First-principles data

* magnesium tin sulfide Mg2SnS4 (space group I-42m, tetragonal), +3.6% (100) biaxial strain: PBEsol theoretical smallest direct gap 2.282 eV; vs expt.: unstrained Mg2SnS4 (orthorhombic, Pnma): band gap = 2.05 eV (approximate)
* Sc4Ru3Pd (space group I4/mmm): PBEsol (remark: doubtful) energy relative to the P4/mmm order 1.021 meV/atom
* scandium manganese arsenide Sc6MnAs2 (space group P-62m, hexagonal): PBEsol+DMFT largest lasting moment of a d shell in the paramagnet 0.207 μB, largest instantaneous moment of a d shell 2.098 μB, mass enhancement of the quasiparticles 1.038
* diboron trisulfide (space group P3121, trigonal): PBEsol (remark: without LO-TO splitting) top optical phonon 964 cm-1
* SnB2Te4 (space group I422): PET-OMat-S (machine-learned potential) elastic constant C44 5.37 GPa, Poisson's ratio (Hill average) 0.350, longitudinal speed of sound in a polycrystal 3.047 km/s, transverse speed of sound in a polycrystal 1.462 km/s, elastic Debye temperature 162.4 K
* intermetallic La2Ru3Pd4 (space group Fmmm, orthorhombic): MACE-MPA-0 (machine-learned potential) volume 18.8 Å³/atom
* intermetallic WFe2Ni (space group P4/mmm, tetragonal), -0.8% (001) biaxial strain: r²SCAN mean in-plane stress, positive in tension -2.837 GPa
* Rh2O3(II)-type Fe2O3 (space group Pbcn), +1% uniaxial strain along [100]: r2SCAN-L net moment 1.93 μB/atom; vs expt.: unstrained Fe2O3 (γ, Fd-3m): saturation moment per atom = 0.46 μB (extrapolated to 0 K)
* NaNCO (space group Pm, monoclinic): rev-vdW-DF2 volume 14.5 Å³/atom
* AuAlSnSe4 (space group I-4): r²SCAN mean electron mass 0.17 m_e
* potassium manganese fluoride KMn2F7 (space group Cmmm, orthorhombic): PBEsol (remark: without LO-TO splitting) top optical phonon 512 cm-1
* 2H-YCuO2 (space group P63/mmc, hexagonal), -2.4% (10-10) biaxial strain: r²SCAN energy relative to the unstrained cell 15.72 meV/atom, mean in-plane stress, positive in tension -6.836 GPa
* B3 beryllium selenide, -1% (111) biaxial strain: GFN1-xTB (tight binding) energy relative to the unstrained cell 2.447 meV/atom, mean in-plane stress, positive in tension -2.369 GPa
* iron nitride Fe3N2 (space group R-3c, rhombohedral): r²SCAN lowest optical phonon at the zone centre (negative if imaginary) 158.4 cm⁻¹
* MnBPb (space group P21/m, monoclinic), ↑↑↓↓ spin order: HSE06 (remark: doubtful: the result may owe much to the strain of another method's geometry) energy relative to the parallel start 43.07 meV per Mn atom
* intermetallic LaAu2Li2 (space group I4/mmm, tetragonal): PBEsol bulk modulus 54 GPa